aqueous cleavage of the Zn-O bond of Zn(OH)(H$_{2}$O)$_{2}$-OSn(OH)$_{3}$ (a cluster model of an oxide of In, Ga, Zn or Sn, such as IGZO or ITO) by oxalic acid, 3 additional explicit waters, etchant concentration 1 mol/L, via initial coordination of the entering group to the metal by r2SCAN-D4/SMD//B3LYP-D4 (remark: this method missed its lab check; the change with temperature is unreliable; the metal has fewer neighbors than in many solids, so may react far more easily than its film; the metal may hold too few waters; ωB97M-V's barriers on metals are below measured ones; forms with a further bridge, which can be much lower, were left out) => log10 of the Eyring rate per bond in s⁻¹ (80 °C, 1 mol/L of etchant) 11.2
the aqueous cleavage of the Si-C bond of SiF3-C6H5 (a cluster model of a low-k film, as made or after a plasma) by acid hydrolysis with H3O⁺, 3 further explicit waters, etchant at 1 mol/L, associative path by LC-ωPBE-D3(BJ)/SMD//B3LYP-D4 (remark: this method missed its lab check; the change with temperature is unreliable; probably too high, as the hydronium must stay beside the bond) => log10 of the Eyring rate per bond in s⁻¹ (80 °C, 1 mol/L of etchant) -10.6, log10 of the Eyring rate per bond in s⁻¹ (160 °C, 1 mol/L of etchant) -8.3
aqueous cleavage of the Si-H bond of SiF3-H by F⁻ with NH4⁺, microsolvated by 3 additional H2O, c(preassociated etchant) = 1 mol/L, associative path by PBE0-D3(BJ)/SMD//B3LYP-D4 (remark: this method missed its lab check; the change with temperature is unreliable) => log10 of the Eyring rate per bond in s⁻¹ (80 °C, 1 mol/L of preassociated etchant) 3.6
Si(GeH$_{3}$)F$_{2}$-H + HO$_{2}$⁻ reaction (Si-H oxidation in water, cluster model of SiGe), explicit solvation by 3 extra waters, 1 molar etchant, oxidation in more than one elementary step by PBE0-D3(BJ)/SMD//B3LYP-D4 (remark: this method missed its lab check; the change with temperature is unreliable) => log10 of the Eyring rate per bond in s⁻¹ (80 °C, 1 mol/L of etchant) 4.5
the aqueous cleavage of the Si-Cl bond of Si(SiH3)3-Cl (a cluster model of silicon after a halogen's etch) by HF2⁻, 1 further explicit water, etchant at 1 mol/L, associative path by PBE0-D3(BJ)/SMD//B3LYP-D4 (remark: this method missed its lab check; the change with temperature is unreliable; with so few waters the barrier may be far off) => log10 of the Eyring rate per bond in s⁻¹ (80 °C, 1 mol/L of etchant) 7.5
hydrolysis of the Si–Ge bond in the SiGe cluster model Si(OH)$_{2}$F-GeH$_{3}$ by H2O in aqueous solution, pure water, 3 explicit water molecules added, via the associative pathway by r2SCAN-D4/SMD//B3LYP-D4 (remark: this method missed its lab check; the change with temperature is unreliable; ωB97M-V's barriers for Ge and SiGe are far above those from measured etch rates) => log10 of the Eyring rate per bond in s⁻¹ (80 °C, in pure water) 2.5, log10 of the Eyring rate per bond in s⁻¹ (160 °C, in pure water) 2.8
F⁻-induced Si–Si bond scission in the silicon model cluster SiF$_{3}$–Si(OH)$_{3}$ in water, plus 3 explicit H2O, etchant conc. 1 M, proceeding associatively by r2SCAN-D4/SMD//B3LYP-D4 (remark: this method missed its lab check; the change with temperature is unreliable) => log10 of the Eyring rate per bond in s⁻¹ (80 °C, 1 mol/L of etchant) -3.0
breaking of the silicon–oxygen bond of Si(OSiH$_{3}$)$_{3}$-OSiH$_{3}$, a cluster mimicking SiO$_{2}$, by the F⁻ anion with the NH$_{4}$⁺ cation in water, microsolvated by 3 additional H2O, c(preassociated etchant) = 1 mol/L, associative path by PBE0-D3(BJ)/SMD//B3LYP-D4 (remark: this method missed its lab check; the change with temperature is unreliable) => log10 of the Eyring rate per bond in s⁻¹ (80 °C, 1 mol/L of preassociated etchant) -1.2